Simulation summary

A Ca antisite on the Cu site in CaCuN (space group P4₂/mmc) was studied in r2SCAN with HSE06 band edges (remark: further charges may be stable), where its transition level above valence band (+1/0) equals 1.37 eV and its transition level below conduction band (+1/0) equals 0.01 eV.
Ca₂Cu₂Ga (101) (space group Immm) (top layer a half-occupied layer of Cu, then Ca) was studied in r2SCAN, where its work function equals 3.33 eV.
Within r2SCAN on a learned potential's paths, Ru diffusing interstitially in Ru (space group P6₃/mmc) (path: the easiest) is found to have a migration barrier of 0.45 eV.
Within HSE06, the H interstitial in fluorite CaF₂ (remark: shallow levels aren't counted) is found to have a highest stable charge of 1 e and a lowest stable charge of -1 e.
A Cu vacancy defect in SrCu₂O₄ (space group I4₁/a) was studied in r2SCAN with HSE06 band edges (remark: further charges may be stable), where its transition level above valence band (+2/+1) equals 0.75 eV, its transition level below conduction band (+2/+1) equals 1.57 eV, its transition level above valence band (+1/-1) equals 2.05 eV and its transition level below conduction band (+1/-1) equals 0.27 eV.
Within HSE06, ZrNb₃(PO₄)₆ (10-14) (space group R3) (top layer Nb₂O₄, then O, from the bulk band edges) is found to have an electron affinity of 4.96 eV.
Within r2SCAN with HSE06 band edges, a Sr antisite on the Ga site in Sr₃GaN₃ (space group P6₃/m) is found to have a unpaired electrons (charge +1) of 2, a unpaired electrons (charge 0) of 1 and a unpaired electrons (charge -1) of 0.00.
Within r2SCAN+rVV10, PaOI2 (space group R3m) is found to have an exfoliation energy of 17.0 meV/Å², an exfoliation energy of 56 meV/atom, a layer ionisation energy of 4.52 eV and a layer electron affinity of 4.46 eV.